Task: estimate the DFT-r2SCAN result for an O atom (bonded to 1 In, 1 Ga and 2 Zn at 1.97 to 2.16 Å) in non-crystalline InGaZnO<sub>4</sub> (quenched sample no. 2, free of defects) (remark: such values missed their lab check; a learned potential made the glass).
Answer: C_Q(¹⁷O) 2.57 MHz and asymmetry parameter of the nuclear quadrupole interaction 0.24